crystal, space group, theory, result
Ta4Cr3Mn, P4/mmm, r2SCAN, ρλ along the worst axis 20.7 ×10⁻¹⁶ Ω m²
PrPdSb2, P4/nmm, r²SCAN+rVV10, ρλ along the worst axis 42.4 ×10⁻¹⁶ Ω m²
ScMg2Ru, P4mm, r2SCAN, ρλ along the worst axis 15.9 ×10⁻¹⁶ Ω m²
GdAgGe, P-62m, r2SCAN, ρλ along the worst axis 314 ×10⁻¹⁶ Ω m²
Ni3Rh3S8, R-3m, r2SCAN, ρλ along the worst axis 35.3 ×10⁻¹⁶ Ω m²
Ba2In5Sn3, Ibam, r2SCAN, ρλ along the worst axis 84.3 ×10⁻¹⁶ Ω m²
HfCu6Al6, Immm, r2SCAN, ρλ along the worst axis 17.3 ×10⁻¹⁶ Ω m²
RhPd7Pt4, P-3m1, r2SCAN, ρλ along the worst axis 10.1 ×10⁻¹⁶ Ω m²; spin polarization of the current 6 %
La4TeS3, P63/mmc, r²SCAN+rVV10, ρλ along the worst axis 190 ×10⁻¹⁶ Ω m²
Y2CoNiAl4, Amm2, r2SCAN, ρλ along the worst axis 25.1 ×10⁻¹⁶ Ω m²
Ti2Ag, I4/mmm, r2SCAN, ρλ along the worst axis 17.9 ×10⁻¹⁶ Ω m²
LaYAuSi3, Fmmm, r2SCAN, ρλ along the worst axis 40.9 ×10⁻¹⁶ Ω m²